formula & symmetry & case & theory & remark & result \\
\hline
HfNSTi & P6$_{3}$mc & - & r2SCAN meta-GGA & - & calculated density 8.481 g/cc; nearest-neighbor distance averaged over all atoms 2.273 Å; lattice parameter along the a axis 3.290 Å; unit-cell edge length c 11.38 Å; N-site bond length averaged over the 6 nearest neighbours 2.191 Å \\
Z phase (CrNTa) & - & - & AM05 & - & calculated band-gap energy 0.00 eV \\
In2Al3P2As3 & R3m & - & r2SCAN meta-GGA & - & lattice parameter along the a axis 4.074 Å; unit-cell edge length c 50.05 Å; calculated density 4.137 g/cc; nearest-neighbor distance averaged over all atoms 2.461 Å \\
ZrTaNiSi3 & Amm2 & - & r2SCAN meta-GGA & - & calculated density 7.420 g/cc; nearest-neighbor distance averaged over all atoms 2.522 Å; lattice parameter along the a axis 3.635 Å; cell parameter along the b axis 3.729 Å; unit-cell edge length c 13.71 Å; Ta-site bond length averaged over the 10 nearest neighbours 2.651 Å \\
O$_{4}$SnTi & I-4m2 & - & PBEsol+U & without LO-TO splitting & highest optical phonon frequency at Γ 746 cm⁻¹ \\
MnNi2CuN & P4/mmm & - & PBEsol+DMFT & not the ground state & long-time d-shell moment in the paramagnet (maximum over sites) 3.448 Bohr magnetons; max. instantaneous d moment 3.621 Bohr magnetons \\
CuOPPd & P4/nmm & - & GGA-PBEsol & - & elastic stiffness constant C$_{33}$ 134.2 GPa; elastic stiffness constant C$_{44}$ 12.55 GPa; VRH Poisson's ratio 0.412; v$_{L}$ (polycrystal) 4.940 km/s; isotropic aggregate V$_{S}$ 1.911 km/s; Debye temperature from elastic constants 260.5 K \\
Zr4CoPd & P4/mmm & - & PBEsol+SOC & - & N(E) within ~0.2 eV of E$_{F}$ 0.909 states/eV per atom; maximum local spin moment 0.759 Bohr magnetons; magnitude of the largest atomic orbital magnetic moment 0.041 Bohr magnetons \\
Mn$_{3}$V$_{2}$ & I4/mmm & - & GGA-PBEsol & - & volume 11.2 Å3/atom \\
rutile IrO$_{2}$ & - & under uniaxial strain of +1% in the [110] direction & r2SCAN meta-GGA & - & electron-phonon coupling strength λ 0.168; mean free path l$_{e}$ of conduction electrons at 300 K 15.03 nm \\
BiGeO$_{5}$Sb & Cm & under uniaxial strain of +0.8% in the [001] direction & r2SCAN meta-GGA & - & calculated lowest direct bandgap 2.868 eV \\
Cd$_{3}$Se$_{7}$Zn$_{4}$ & R3m & -2% equibiaxial strain in (0001) & MACE-MPA-0+D3(BJ) (machine-learned potential) & - & lowest optical phonon frequency at Γ (imaginary shown as negative) 15.85 cm⁻¹ \\